Q: What does r2SCAN give for a neutral F-site vacancy (next to 6 F and 3 Y) in YF3 (yttrium fluoride) in P-3c1 (fluorine-rich, 24 atoms/cell)?
A: The formation energy is 6.59 eV.